Crystal; Symmetry; Method; Remark; Result
Lu₂Ba₃O₆; I4/mmm, no. 139; hybrid DFT (HSE06); or more; electron mass in HSE06, in the heaviest direction 50 mₑ
CaCu5-type lanthanum pentanickel(10-10) surface; -; DFT (r2SCAN); -; surface energy 1.84 J/m²